MGGAC run on rocksalt HgS (Fm-3m) finished: calculated bandgap energy = 0.00 eV [experiment: HgS (P3121): band gap 2.0 eV (red form)]
M06-SX run on C7H5NO5 (P-1) finished: calculated bandgap energy = 3.93 eV